Crystal & Symmetry & Functional & Result \\
\hline
GaBa5LiN3F5 & Pnma, no. 62 & r²SCAN & volume 17.8 Å³ per atom \\
CdMgEu & P-62m, no. 189 & r²SCAN & site moments (Eu) 6.99 μB; site moments (Mg) 0.03 μB \\
AuTi2C & R-3m, no. 166 & r²SCAN & volume 13.9 Å³ per atom \\
Cr2MgF12 & P-1, no. 2 & r2SCAN+U+rVV10 & Curie temperature 4.1 K; mean field temperature 7.6 K; Curie Weiss temperature 7.6 K; magnon bandwidth 6.7 meV; spin wave stiffness 7.5 meV Å²; exchange stiffness 0.03 pJ/m \\
Al8Cu4Ho & I4/mmm, no. 139 & r²SCAN & elastic constant (C11) 210 GPa; elastic constant (C12) 73.0 GPa; elastic constant (C13) 62.6 GPa; elastic constant (C33) 219 GPa; elastic constant (C44) 68.5 GPa; elastic constant (C66) 83.0 GPa \\
CoCe6Br10 & P-1, no. 2 & r2SCAN+rVV10 & electrons per atom (filled shells, Ce 5d) 1.8; band centre from the valence band top (filled shells, Ce 5d) -3.10 eV; electrons per atom (filled shells, Ce 4f) 1.2; band centre from the valence band top (filled shells, Ce 4f) -0.63 eV; electrons per atom (filled shells, Co 3d) 7.7; band centre from the valence band top (filled shells, Co 3d) -2.12 eV \\
Mg6In5 & Cmmm & r²SCAN & interband ε2 (3 eV) 8.0; interband ε2 (5 eV) 1.3 \\
SnV4GeN2 & P-6m2, no. 187 & r²SCAN & net spin moment (with spin-orbit coupling) 0.37 μB per formula unit \\
In5NbHf6 & Cmmm, no. 65 & r²SCAN & interband ε2 (0.5 eV) 82; interband ε2 (0.75 eV) 48; interband ε2 (1 eV) 37; interband ε2 (1.25 eV) 29; interband ε2 (1.5 eV) 24; interband ε2 (2 eV) 21 \\
RuLaAsN & P4/nmm, no. 129 & r²SCAN & mean Bader charge (La) 1.80 e; mean Bader charge (Ru) -0.32 e; mean Bader charge (As) 0.19 e; mean Bader charge (N) -1.66 e \\
GdKFr2F6 & P-1, no. 2 & r²SCAN & electron density of states mass 0.56 m_e; effective density of conduction states at 300 K 1.1e+19 per cm³; distance to the next conduction band of its spin 0.07 eV; distance to the conduction bottom of the other spin 0.06 eV; hole mass 19 m_e; hole density of states mass 22 m_e \\
Ir2Ho5 & C2/c, no. 15 & r²SCAN & elastic constant (C44) 38.0 GPa; elastic constant (C55) 35.5 GPa; elastic constant (C66) 16.0 GPa; elastic constant (C15) 2.2 GPa; elastic constant (C25) -4.2 GPa; elastic constant (C35) -0.4 GPa \\